compound, system, theory, remark, total ionisation cross section σ_ion for 15 eV electrons [Å²], total ionisation cross section σ_ion for 20 eV electrons [Å²], total ionisation cross section σ_ion for 30 eV electrons [Å²], total ionisation cross section σ_ion for 50 eV electrons [Å²], total ionisation cross section σ_ion for 70 eV electrons [Å²], total ionisation cross section σ_ion for 100 eV electrons [Å²]
gaseous NH, name: imidogen, binary-encounter-Bethe (BEB) theory on G0W0 levels//ωB97X-D3(BJ), not checked against measurements, 0.108, 0.569, 1.25, 1.92, 2.12, 2.14